Computed values

According to LDA (VWN), TiCo6Ge6 [P6/mmm] has a density of states within about 0.4 eV of the Fermi level of 0.778 states/eV per atom.

According to GGA-PBE, Fe2PtNi9 [No. 65] has a density of states within about 0.4 eV of the Fermi level of 1.052 states/eV per atom, a spin polarisation near the Fermi level of -52.35 % and a largest spin moment on one atom of 2.844 μB.

According to GGA-PBE, Cu(Au)× in Ni4AuCuSn2 [No. 166] (simulation box of 32 atoms) has a density of states within about 0.4 eV of the Fermi level of 0.519 states/eV per atom.

At the r2SCAN+D3(BJ) level, ordered Hf0.75Zr0.25TeS0.25Se0.75 [No. 8] shows a density of states within about 0.4 eV of the Fermi level of 0.118 states/eV per atom and an energy of mixing from Hf3ZrS5Se3 and Hf3ZrTe5Se3 in the Cm structure of 8.253 meV/atom.

According to WC, AlB2-type TiB2 has a density of states within about 0.4 eV of the Fermi level of 0.134 states/eV per atom.

According to r2SCAN meta-GGA, PtPBr [No. 156] has a density of states within about 0.4 eV of the Fermi level of 0.086 states/eV per atom.

According to r2SCAN meta-GGA, V(Ge)× (site 2 of 3) in Sn2Ge3Si7 [No. 156] (simulation box of 36 atoms) has a density of states within about 0.4 eV of the Fermi level of 0.203 states/eV per atom.

According to r2SCAN+D3(BJ)-ATM, Pt(Pd)× in L10 PdPt (simulation box of 32 atoms) (remark: doubtful) has a density of states within about 0.4 eV of the Fermi level of 1.459 states/eV per atom.